Computed values

Q: What does SevenNet-l3i5 (machine-learned potential) give for Mg2CdZnO4 in #123 (+3% equibiaxial strain in (001), other strain components zero)?
A: The minimum optical phonon frequency ω_min at the Γ point (imaginary modes negative) is -61.08 cm-1.

Q: What does DFT (r2SCAN) give for Ru4SbP in #99 (using the Ru4AsP cell parameters)?
A: The density of electronic states g(E) within roughly 0.2 eV on either side of the Fermi level is 0.740 states/eV per atom.

Q: What does rev-vdW-DF2 give for γ-GeTe in Pnma?
A: The computed Eg^dir is 0.388 eV.

Q: What does vdW-DF-cx give for CrPC in #166 (at 3 gigapascals)?
A: The density of electronic states g(E) within roughly 0.2 eV on either side of the Fermi level is 0.681 states/eV per atom.